Ru3Co (No. 166) by TPSS (remark: doubtful) -> density of states within about 0.2 eV of the Fermi level 1.367 states/eV per atom, mean Fermi velocity 4.179 10⁵ m/s
NbSbBr (No. 187), +1% equibiaxial strain in (0001) by MS2 -> density of states within about 0.2 eV of the Fermi level 0.676 states/eV per atom